DFT results

formula & symmetry & case & functional & remark & result \\
\hline
nickel & Fm-3m & under (001)[110] shear, all other stress components relaxed & GGA-PBEsol & - & frequency of the softest non-translational phonon mode in a small supercell under 14% shear strain (negative values denote imaginary modes) 1.87 THz \\
aluminum arsenide & F-43m & strained along the (111) plane normal, no lateral cell relaxation & r²SCAN & - & min. phonon freq. (15% tensile strain, small-supercell q-points, excl. Γ acoustic modes, imaginary if < 0) 2.61 THz \\
silica & P41212 & α-cristobalite type, uniaxial-stress tension in the [110] direction, remaining stresses relaxed & r²SCAN & the structure may change to another form before the highest stress; past the first instability in r2SCAN & min. phonon freq. (15.6% tensile strain, small-supercell q-points, excl. Γ acoustic modes, imaginary if < 0) -2.53 THz; min. phonon freq. (27.5% tensile strain, small-supercell q-points, excl. Γ acoustic modes, imaginary if < 0) -2.93 THz; min. phonon freq. (52.5% tensile strain, small-supercell q-points, excl. Γ acoustic modes, imaginary if < 0) -6.33 THz \\
tantalum nitride & P-62m & ε-phase, shear system (01-10)[0001], fully relaxed except for the applied shear stress & r²SCAN & past the first instability in r2SCAN & frequency of the softest non-translational phonon mode in a small supercell under 21% shear strain (negative values denote imaginary modes) 0.78 THz \\